monoclinic BaCaVO(PO4)2 (#14) by r2SCAN+U → magnetization M 0.1 μB per atom
trigonal RbNaPuBr6 (#163) by r2SCAN+rVV10 → magnetization M 0.4 μB per atom
cubic Rb2MnGeBr6 (#225) by r2SCAN+U+rVV10 → magnetization M 0.0 μB per atom
Co2NiGa2 (Cmcm) by r2SCAN → magnetization M 0.5 μB per atom